We ran r2SCAN shifted to the HSE06 gap on CsIn3O5 (space group Pnma) and found that its photon energy at which the direct absorption coefficient reaches 1 μm⁻¹ is 3.34 eV, its calculated absorption onset relative to the band gap is 0.28 eV, its photon energy at which the direct absorption coefficient reaches 10 μm⁻¹ is 4.18 eV, its optical absorption coefficient for vertical transitions at a wavelength of 589 nm is 0.00 per μm and its ideal PCE at 0.5 μm absorber thickness (direct transitions only) is 2.2 %.

We ran r2SCAN+rVV10 shifted to the HSE06 gap on AuCs2Br (space group #123) and found that its photon energy at which the direct absorption coefficient reaches 1 μm⁻¹ is 3.21 eV, its calculated absorption onset relative to the band gap is 0.54 eV, its photon energy at which the direct absorption coefficient reaches 10 μm⁻¹ is 3.39 eV, its optical absorption coefficient for vertical transitions at a wavelength of 589 nm is 0.00 per μm and its ideal PCE at 0.5 μm absorber thickness (direct transitions only) is 2.2 %.

We ran r2SCAN+U+rVV10 shifted to the HSE06 gap on FeCdTlCl5 (space group #15) and found that its photon energy at which the direct absorption coefficient reaches 1 μm⁻¹ is 3.91 eV, its calculated absorption onset relative to the band gap is 0.26 eV, its photon energy at which the direct absorption coefficient reaches 10 μm⁻¹ is 5.34 eV, its optical absorption coefficient for vertical transitions at a wavelength of 589 nm is 0.00 per μm and its ideal PCE at 0.5 μm absorber thickness (direct transitions only) is 0.2 %.

We ran r2SCAN+rVV10 shifted to the HSE06 gap on Sr6TeSe2S3 (space group #12) and found that its photon energy at which the direct absorption coefficient reaches 1 μm⁻¹ is 3.41 eV, its calculated absorption onset relative to the band gap is 0.70 eV, its photon energy at which the direct absorption coefficient reaches 10 μm⁻¹ is 3.70 eV, its optical absorption coefficient for vertical transitions at a wavelength of 589 nm is 0.00 per μm and its ideal PCE at 0.5 μm absorber thickness (direct transitions only) is 3.4 %.